{"formula": "aluminium oxychloride (AlOCl)", "sg": "Pmmn", "xc": "PBEsol+D3(BJ)", "max. Γ phonon freq. (computed cell) [cm^-1]": 815.4}
{"formula": "Co3NiAl8", "sg": "Pm-3m", "xc": "PET-OMat-S (machine-learned potential)", "Hill shear modulus [GPa]": 45.13, "Hill-averaged Young's modulus [GPa]": 119.4, "max. Γ phonon freq. (computed cell) [cm^-1]": 322.7, "mixing enthalpy with respect to Fm-3m CoAl2 and Fm-3m NiAl2 [meV per atom]": -1.092, "Poisson's ratio (Hill)": 0.323, "longitudinal sound speed in the polycrystalline material [km s⁻¹]": 6.470}
{"formula": "GaTi6Zn", "sg": "Pm-3", "xc": "hybrid DFT (HSE06)", "remark": "without LO-TO splitting", "highest phonon wavenumber at q = 0 (without LO–TO splitting) [cm^-1]": 364}
{"formula": "AuCu4Hf", "sg": "F-43m", "xc": "hybrid DFT (HSE06)", "density of states within about 0.2 eV of the Fermi energy [states/eV per atom]": 0.387}
{"formula": "AuBaCd2Zn", "sg": "I4mm", "case": "keeping the BaMg2AuZn lattice", "xc": "DFT-PBEsol", "room-temperature resistivity [μΩ cm]": 25.3}
{"formula": "ordered Mo0.25W0.75O3", "sg": "P1", "xc": "HISS", "average electron effective mass [m_e]": 0.51}
{"formula": "1T-niobium diselenide", "sg": "P-3m1", "case": "+1.5% [1-100] uniaxial strain", "xc": "vdW-DF-cx", "lowest zone-center optical phonon frequency (negative if imaginary) [cm^-1]": 145.4}
{"formula": "V6Mo3MnCr2", "sg": "Cmmm", "case": "+1.2% uniaxial strain along [010]", "xc": "DFT (r2SCAN)", "density of states within about 0.4 eV of the Fermi energy [states/eV per atom]": 0.761, "strain energy [meV per atom]": 0.646, "longitudinal stress in uniaxial tension (+) or compression (−) [GPa]": 1.512}
{"formula": "Al4As7NSb4", "sg": "R3m", "xc": "DFT-PBEsol", "enthalpy of formation [eV/atom]": 0.01}
{"formula": "CuNiRhTa", "sg": "I-4m2", "xc": "MACE-MPA-0 (machine-learned potential)", "K0 [GPa]": 227}
{"formula": "ScNi2Al", "sg": "P4/mmm", "xc": "PET-OMat-S (machine-learned potential)", "K0 [GPa]": 125}
{"formula": "NbZr3C2N2", "sg": "Cmmm", "xc": "DFT-PBEsol", "remark": "without LO-TO splitting", "highest phonon wavenumber at q = 0 (without LO–TO splitting) [cm^-1]": 630}